compound, space group, case, theory, result
rhombohedral Lu2In2S, R-3m, at the lattice parameters of Sc2In2S, DFT (PBEsol), min. optical phonon freq. at Γ (imag. as negative) 47.72 1/cm
tetragonal Ca3Sc2Os, P4/mmm, -, r2SCAN meta-GGA, min. optical phonon freq. at Γ (imag. as negative) 45.13 1/cm
rhombohedral Na3TeO3F3, R3, under an applied pressure of 6 GPa, r2SCAN meta-GGA, min. optical phonon freq. at Γ (imag. as negative) 145.6 1/cm
cubic VFe3, Pm-3m, -, SevenNet-0 (machine-learned potential), min. optical phonon freq. at Γ (imag. as negative) 89.30 1/cm
SrAuP, P-6m2, -, DFT (PBEsol), min. optical phonon freq. at Γ (imag. as negative) 48.31 1/cm
monoclinic TiSnPtSe6, Cm, -, r²SCAN+D3(BJ), min. optical phonon freq. at Γ (imag. as negative) 38.98 1/cm
hexagonal VIrCo, P6_3/mmc, biaxially strained by +0.75% in the (0001) plane, HSE06 hybrid DFT, min. optical phonon freq. at Γ (imag. as negative) 122.2 1/cm
cubic caesium calcium chloride, -, -, DFT (PBEsol), min. optical phonon freq. at Γ (imag. as negative) 43.29 1/cm
tetragonal Cs2GeCl4Br2, I4/mmm, -, DFT-LDA, min. optical phonon freq. at Γ (imag. as negative) 53.20 1/cm
cubic MgHfF6, Fm-3m, -, DFT (PBEsol), min. optical phonon freq. at Γ (imag. as negative) 33.42 1/cm; average ε_∞ 1.984; directionally averaged long-wavelength refractive index 1.408; optical birefringence (extraordinary minus ordinary) 0.000
monoclinic HgPbS2, Cm, -, HSE06 hybrid DFT, min. optical phonon freq. at Γ (imag. as negative) 25.55 1/cm
hexagonal barium aluminum oxide, P6_322, under uniaxial strain of +1.5% in the [1-100] direction, r2SCAN meta-GGA, min. optical phonon freq. at Γ (imag. as negative) 50.30 1/cm